First-principles data

At the HSE06 level, tetragonal digallium pentatelluride (space group I4/m) (temperature: 300) shows a lattice thermal conductivity in its best direction at 300 K by the Boltzmann equation in HSE06 of 3.20 W/(m K), a mean lattice thermal conductivity with one isotope of each element at 300 K by the Boltzmann equation in HSE06 of 2.24 W/(m K), a share of the heat-carrying phonons' scattering that is by four-phonon collisions at 300 K by the Boltzmann equation in HSE06 of 9.5 %, a free path beyond which half of the heat is carried at 300 K by the Boltzmann equation in HSE06 of 35.1 nm, a lattice thermal conductivity along a at 300 K by the Boltzmann equation in HSE06 of 1.72 W/(m K) and a lattice thermal conductivity along b at 300 K by the Boltzmann equation in HSE06 of 1.72 W/(m K).
According to r2SCAN, the (10-11) surface of PbY3N2 (space group P63/mmc) has a surface energy of 1.3 J/m2.
According to PBEsol, orthorhombic ordered Sr0.25Ca0.75O (space group Cmmm) has a net magnetic moment of 0.0 μB/atom.
At the r2SCAN level, orthorhombic Ta3Ru4Cu (space group Pmmm) shows a bulk modulus of 260 GPa.